DFT results

[LAK on r2SCAN geometries] F-43m GaSb host with oxygen incorporated at 3.12% of the antimony lattice positions (5.5×10²⁰ cm⁻³), periodic array of neutral dopants, at the undoped r2SCAN+rVV10 lattice, site symmetry 3m, no spin-orbit coupling (remark: not checked against measurements; another form is close in energy, and other methods may prefer it; its carriers are neither clearly free nor bound): VBM shift upon doping, with host-core alignment = -0.106 eV, Bloch character retained by the valence band edge = 86 %, O character of the VBM = 0.9 %
[r2SCAN] Be-substituted GaAlAs₂ (P-4m2, 12.5% of the Al sublattice, dopant concentration 1.4×10²¹ cm⁻³), ordered alloy, periodic array of neutral dopants, at the undoped r2SCAN lattice, no spin-orbit coupling (remark: not checked against measurements): VBM shift upon doping, with host-core alignment = 0.128 eV, Bloch character retained by the valence band edge = 99 %, Be character of the VBM = 1.3 %, shift of the conduction band minimum on doping, referenced to the host atomic cores = 0.070 eV, band-unfolding weight of the CBM state = 100 %, beryllium character of the conduction band edge = 0.7 %
[HSE06 on r2SCAN geometries] Si-substituted GaAlAs₂ (P-4m2, 12.5% of the Ga sublattice, dopant concentration 1.4×10²¹ cm⁻³), ordered alloy, periodic array of neutral dopants, at the undoped r2SCAN lattice, no spin-orbit coupling (remark: not checked against measurements): VBM shift upon doping, with host-core alignment = -0.089 eV, Bloch character retained by the valence band edge = 97 %, Si character of the VBM = 0.7 %, shift of the conduction band minimum on doping, referenced to the host atomic cores = -0.213 eV, band-unfolding weight of the CBM state = 95 %, silicon character of the conduction band edge = 7.9 %
[r2SCAN] Se-substituted cubic BN (F-43m) ([Se] = 5.3×10²¹ cm⁻³, 6.25% of N sites), periodic array of neutral dopants, at the undoped r2SCAN lattice, no spin-orbit coupling (remark: not checked against measurements): VBM shift upon doping, with host-core alignment = 0.313 eV, Bloch character retained by the valence band edge = 82 %, Se character of the VBM = 16 %, shift of the conduction band minimum on doping, referenced to the host atomic cores = -0.390 eV, band-unfolding weight of the CBM state = 97 %, selenium character of the conduction band edge = 10 %